Q: What does DFT (PBE) give for YSc4Al2N7 (I4mm) (-1.6% biaxial strain in the (100) plane)?
A: The strain energy E_s is 7.963 meV per atom and the average of the two in-plane principal stresses (tension taken as positive) is -7.056 GPa.

Q: What does DFT (PBE) give for In5PAs4 (I-4m2) (+4.5% biaxial strain in the (001) plane)?
A: The strain energy E_s is 23.54 meV per atom and the average of the two in-plane principal stresses (tension taken as positive) is 2.786 GPa.

Q: What does revPBE give for 4H-SiC (-2.4% biaxial strain in the (0001) plane, other dimensions held)?
A: The strain energy E_s is 24.71 meV per atom and the average of the two in-plane principal stresses (tension taken as positive) is -15.43 GPa.

Q: What does DFT (PBEsol) give for Y2InGa3N6 (P31m) (-3% biaxial strain in the (0001) plane)?
A: The strain energy E_s is 17.71 meV per atom and the average of the two in-plane principal stresses (tension taken as positive) is -6.918 GPa.

Q: What does EAM (force field) give for PdAu (R-3m) (+1.2% uniaxial strain along [1-100])?
A: The strain energy E_s is 0.692 meV per atom and the applied uniaxial stress (σ > 0 for tension) is 1.160 GPa.

Task: estimate the PET-OMat-S (machine-learned potential) result for γ-Si3N4 (Fd-3m) (-0.8% biaxial strain in the (001) plane).
Answer: strain energy E_s 1.992 meV per atom and average of the two in-plane principal stresses (tension taken as positive) -4.787 GPa

Task: estimate the r2SCAN meta-GGA result for Sn5Ge11 (Pm) (-0.8% biaxial strain in the (001) plane).
Answer: strain energy E_s 1.710 meV per atom and average of the two in-plane principal stresses (tension taken as positive) -1.140 GPa

Q: What does DFT (PBE) give for YSc2N3 (C2/m) (+1.5% biaxial strain in the (001) plane, other dimensions held)?
A: The strain energy E_s is 7.801 meV per atom and the average of the two in-plane principal stresses (tension taken as positive) is 6.411 GPa.

Task: estimate the rigid-ion Morse (force field) result for Ba4Ti3O10 (Cmce) (+2.4% uniaxial strain along [010]) (remark: doubtful).
Answer: strain energy E_s 4.846 meV per atom and applied uniaxial stress (σ > 0 for tension) 4.563 GPa

Task: estimate the MACE-MPA-0 (machine-learned potential) result for LaRu3Si2 (P6/mmm) (-0.8% biaxial strain in the (0001) plane).
Answer: strain energy E_s 1.023 meV per atom and average of the two in-plane principal stresses (tension taken as positive) -1.190 GPa

Task: estimate the PET-OMat-S (machine-learned potential) result for Mn2Fe2CoNi3 (P4mm) (+3% biaxial strain in the (001) plane, other dimensions held).
Answer: strain energy E_s 12.43 meV per atom and average of the two in-plane principal stresses (tension taken as positive) 4.247 GPa

Task: estimate the GFN1-xTB (tight binding) result for α-Ga2O3 (-1.5% biaxial strain in the (11-20) plane, other dimensions held).
Answer: strain energy E_s 4.704 meV per atom and average of the two in-plane principal stresses (tension taken as positive) -5.032 GPa

Task: estimate the DFT (PBE) result for hexagonal BaTiS3 (P63/mmc) (+0.5% uniaxial strain along [1-100]).
Answer: strain energy E_s 0.079 meV per atom and applied uniaxial stress (σ > 0 for tension) 0.316 GPa

Q: What does PET-OMat-S (machine-learned potential) give for Co4Ge7Si (C2) (+1.5% uniaxial strain along [100], other dimensions held)?
A: The strain energy E_s is 2.102 meV per atom and the applied uniaxial stress (σ > 0 for tension) is 3.070 GPa.

Q: What does MACE-MPA-0 (machine-learned potential) give for Bi4P2Te5Se (P3m1) (-2% biaxial strain in the (10-10) plane)?
A: The strain energy E_s is 0.285 meV per atom and the average of the two in-plane principal stresses (tension taken as positive) is -0.537 GPa.

Task: estimate the rVV10 result for MgCdPb2O4 (I4mm) (+0.8% biaxial strain in the (001) plane).
Answer: strain energy E_s 1.017 meV per atom and average of the two in-plane principal stresses (tension taken as positive) 1.114 GPa